DFT results

* ScTiCo2Si2 (space group P2_1/m), (0 0 1) surface: DFT-r2SCAN ΔE_ads of undissociated N2 at the r²SCAN level -1.27 eV
* Cu2SiS3 (space group Cmc2_1): DFT-r2SCAN K_0 88 GPa
* La2Ru5Ga2 (space group R-3m), (0001) surface: RPBE E_ad of N using RPBE -1.52 eV
* hexagonal ZrO (space group P-62m), (10-11) surface: DFT-PBEsol work function Φ 3.22 eV